Computed values

compound	symmetry	method	remark	formation energy per atom [eV/atom]
TaNi2B2	I4/mmm	RPA@r2SCAN	-	-0.48
Ru2CoAl3	P4/mmm, #123	AM05	-	-0.61
Ba2RhCu2	R-3m, #166	DFT-PBEsol	-	-0.06
Ba2Ag	I4/mmm, #139	r2SCAN+SOC	doubtful: it includes the strain energy of another functional's geometry	-0.18
Ag2Au2SnSb	P4mm, #99	DFT-PBEsol	-	-0.08
MgHgZnTe3	Cm, #8	r2SCAN+D3(BJ)	-	-0.56
AgGaSeTe	I212121, #24	PET-OMat-S (machine-learned potential)	-	-0.36
ZrGaZn2	I4/mmm, #139	RPA@r2SCAN	doubtful: it includes the strain energy of another functional's geometry	-0.23
Ca6HfSe5S3	Fmm2, #42	optB88-vdW	-	-2.12
AgZr2Au3	P4/mmm	r2SCAN-L	-	-0.35
Ti3Ir2NiGa3	P-62m	DFT-r2SCAN	-	-0.81
Mo2WRh5	Amm2, #38	DFT-r2SCAN	-	-0.22
ScHf3N4	Cmmm, #65	DFT-PBEsol	doubtful	-1.98
MoVS3Te	P3m1, #156	SCAN+rVV10	-	-0.84
Ti3VW2Rh3Ga3	Imm2, #44	DFT-HSE06	not the ground state	-0.51
Ca2Pt3Si	R-3m, #166	DFT (LDA)	doubtful: it includes the strain energy of another functional's geometry	-1.04
SrInGaSe4	I222	PBEsol+SOC	doubtful: it includes the strain energy of another functional's geometry	-0.98
HgInCl	F-43m, #216	RPA@r2SCAN	-	-0.50
Ga2Al2P3Sb	R3m, #160	DFT-PBEsol	-	-0.32
SrCu2Sn2	C2/m, #12	DFT-PBEsol	-	-0.38
RhPdZn2	P4/mmm, #123	MS-B86bl	-	-0.51
MgPbCdSnTe4	P2/m, #10	PET-MAD-S 1.6 (machine-learned potential)	-	-0.54
Hf3Ti3Fe4Ni2	I4/mmm, #139	vdW-DF2	-	-0.39
La2Pd3NiAl2	P3m1	DFT-r2SCAN	-	-0.79